Mo<sub>2</sub>RuAl<sub>3</sub> intermetallic [#194] was studied in rev-vdW-DF2, where its density of states within about 0.4 eV of the Fermi level equals 0.551 states/eV per atom.
Within rev-vdW-DF2+U+SOC, ThCr2Si2-type GdIr<sub>2</sub>Si<sub>2</sub> (biaxially strained by +1% in the (001) plane) is found to have a density of states within about 0.4 eV of the Fermi level of 0.346 states/eV per atom, a largest spin moment on one atom of 6.876 μB and a largest orbital moment on one atom, in size of 0.001 μB.
the tantalum niobium selenide TaNbSe [#129] was studied in optB86b-vdW, where its density of states within about 0.4 eV of the Fermi level equals 0.591 states/eV per atom.
Sc<sub>2</sub>PdAg intermetallic [#71] was studied in HSE06, where its density of states within about 0.4 eV of the Fermi level equals 0.577 states/eV per atom.
Within BLYP, Rh<sub>3</sub>Pt<sub>6</sub>Zn<sub>2</sub>Cd intermetallic [#12] is found to have a density of states within about 0.4 eV of the Fermi level of 0.916 states/eV per atom.
Within HISS, MgSc<sub>3</sub>FeCo intermetallic [#139] (remark: doubtful: the cells may be in different spin or electronic states, so their differences needn't come from the stated change) is found to have a density of states within about 0.4 eV of the Fermi level of 0.149 states/eV per atom and a highest zone-centre vibration of the computed cell of 340.6 cm⁻¹.
Y<sub>3</sub>PdAg<sub>2</sub> intermetallic [#123] was studied in SCAN, where its density of states within about 0.4 eV of the Fermi level equals 0.635 states/eV per atom.
Ba3Mg2ZnCu6 [C2/m] was studied in LDA, where its density of states within about 0.4 eV of the Fermi level equals 0.493 states/eV per atom and its energy of mixing from BaMgCu2 and BaZnCu2 in the R-3m structure equals 5.850 meV/atom.
the iron platinum nickel nitride FePtNi<sub>2</sub>N [#123] was studied in r²SCAN-L (remark: not the ground state), where its density of states within about 0.4 eV of the Fermi level equals 0.908 states/eV per atom, its spin polarisation near the Fermi level equals -1.38 % and its largest spin moment on one atom equals 2.740 μB.
Within HISS, the hafnium zirconium vanadium nitride HfZrVN<sub>3</sub> [#187] is found to have a density of states within about 0.4 eV of the Fermi level of 0.363 states/eV per atom.
TiNi<sub>3</sub>Pt intermetallic [#8] was studied in r²SCAN+rVV10, where its density of states within about 0.4 eV of the Fermi level equals 1.189 states/eV per atom and its energy of mixing from TiNi4 and TiPt4 in the I4/m structure equals -49.09 meV/atom.
Ag<sub>3</sub>RhCu<sub>6</sub> intermetallic [#6] was studied in PBEsol, where its density of states within about 0.4 eV of the Fermi level equals 0.429 states/eV per atom, its spin polarisation near the Fermi level equals -2.38 %, its highest zone-centre vibration of the computed cell equals 256.9 cm⁻¹, its largest spin moment on one atom equals 0.176 μB and its energy of mixing from Rh2Cu3 and Ag2Cu3 in the R-3m structure equals 42.32 meV/atom.
Within PBEsol, the hafnium tantalum zirconium nitride HfTa<sub>2</sub>Zr<sub>3</sub>N<sub>6</sub> [#187] (in the HfTa<sub>2</sub>Nb<sub>3</sub>N<sub>6</sub> lattice) is found to have a density of states within about 0.4 eV of the Fermi level of 0.341 states/eV per atom.
Within r2SCAN, Ba<sub>4</sub>Cd intermetallic [#2] is found to have a density of states within about 0.4 eV of the Fermi level of 1.207 states/eV per atom and a highest zone-centre vibration of the computed cell of 86.70 cm⁻¹.
Within PBEsol, Ti<sub>3</sub>Au<sub>2</sub>In intermetallic [#123] is found to have a density of states within about 0.4 eV of the Fermi level of 1.126 states/eV per atom and a largest spin moment on one atom of 0.000 μB.
Nb<sub>5</sub>Bi intermetallic [#65] was studied in LDA, where its density of states within about 0.4 eV of the Fermi level equals 0.853 states/eV per atom.
the mercury bismuth arsenide HgBiAs [#156] was studied in rMS-RPBEl, where its density of states within about 0.4 eV of the Fermi level equals 0.282 states/eV per atom.
Within PBEsol, Ag<sub>2</sub>GeTe<sub>3</sub> [#8] is found to have a density of states within about 0.4 eV of the Fermi level of 0.286 states/eV per atom.
Within r2SCAN, Sc<sub>2</sub>ZrPt<sub>3</sub> intermetallic [#71] is found to have a density of states within about 0.4 eV of the Fermi level of 0.475 states/eV per atom.
Within PBEsol, Sc<sub>2</sub>MoGa<sub>3</sub> intermetallic [#166] is found to have a density of states within about 0.4 eV of the Fermi level of 0.688 states/eV per atom, a shear modulus (Hill average) of 66.76 GPa, a Young's modulus (Hill average) of 168.3 GPa, an elastic constant C11 of 182.7 GPa, an elastic constant C12 of 67.63 GPa and an elastic constant C13 of 80.40 GPa.
Cs2NbF4 [I4/mmm] (on the lattice of Cs2VF4) was studied in LDA+U, where its density of states within about 0.4 eV of the Fermi level equals 0.704 states/eV per atom.
Si<sub>6</sub>GeCSn<sub>4</sub> [#5] ((001) plane strained biaxially by +2.4%, remaining dimensions unchanged) was studied in TPSS, where its density of states within about 0.4 eV of the Fermi level equals 0.146 states/eV per atom.
the tantalum zirconium vanadium nitride TaZrVN<sub>3</sub> [#143] was studied in PBEsol, where its density of states within about 0.4 eV of the Fermi level equals 0.335 states/eV per atom, its shear modulus (Hill average) equals 152.3 GPa, its Young's modulus (Hill average) equals 384.6 GPa, its elastic constant C11 equals 469.3 GPa, its elastic constant C12 equals 198.6 GPa and its elastic constant C13 equals 130.3 GPa.
Nb11Ru [Immm] was studied in LDA (VWN), where its density of states within about 0.4 eV of the Fermi level equals 1.126 states/eV per atom.
ordered Ti<sub>2</sub>Mg<sub>0.5</sub>Cd<sub>0.5</sub> [#65] was studied in MS-B86bl (remark: doubtful: the average over energy may be far from the value at the Fermi level itself, and can even change the other way), where its density of states within about 0.4 eV of the Fermi level equals 0.718 states/eV per atom.
Within TM, ZrAl<sub>2</sub> intermetallic [#191] is found to have a density of states within about 0.4 eV of the Fermi level of 0.449 states/eV per atom.
ZrTiVO [Immm] was studied in HSE06, where its density of states within about 0.4 eV of the Fermi level equals 0.443 states/eV per atom, its highest zone-centre vibration of the computed cell equals 512.5 cm⁻¹ and its energy of mixing from ZrTi2O and ZrV2O in the Cmmm structure equals 27.37 meV/atom.
HfTi<sub>4</sub>S<sub>4</sub>Se<sub>6</sub> [#156] was studied in v2-sregTM, where its density of states within about 0.4 eV of the Fermi level equals 0.318 states/eV per atom.
W<sub>2</sub>SiC [#44] was studied in TPSS, where its density of states within about 0.4 eV of the Fermi level equals 0.285 states/eV per atom.
Co8B3C [P422] was studied in LDA, where its density of states within about 0.4 eV of the Fermi level equals 1.104 states/eV per atom, its spin polarisation near the Fermi level equals -38.51 % and its largest spin moment on one atom equals 0.766 μB.
Experiment gives unstrained MnPd (CuAuI type, P4/mmm) an ordered moment of 4.4 μB (for Mn, 298 K, neutron diffraction). Within TM, CuAu-I-type MnPd (uniaxial [110] strain of -2.25%) is found to have a density of states within about 0.4 eV of the Fermi level of 0.539 states/eV per atom, a largest spin moment on one atom of 3.878 μB, an energy relative to the unstrained cell of 4.459 meV/atom and a uniaxial stress, positive in tension of -3.773 GPa.
Within r²SCAN+D3(BJ), Hf<sub>4</sub>AsPTe<sub>4</sub> [#12] is found to have a density of states within about 0.4 eV of the Fermi level of 0.308 states/eV per atom, a highest zone-centre vibration of the computed cell of 346.4 cm⁻¹ and an energy of mixing from Hf2PTe2 and Hf2AsTe2 in the R-3m structure of 0.753 meV/atom.